First-principles data

Compound; Symmetry; System; Method; Result
triclinic C₆H₄F₈N₂O₆; P1̄; -1.5% [100] uniaxial strain; PBE0; calculated smallest direct gap 7.197 eV
triclinic InSO₃H; P1̄; using the InSeO₃H cell parameters; HSE; "calculated smallest direct gap 2.666 eV; median energy of the optical transitions 9.003 eV"
orthorhombic In₂NaI₃; Immm; -; r²SCAN; calculated smallest direct gap 2.202 eV
orthorhombic C₃H₅I₅NNb; Pna2₁; -; HSE06+D3(BJ); "calculated smallest direct gap 1.660 eV; hole mass (harmonic mean over directions) 3.236 m_e"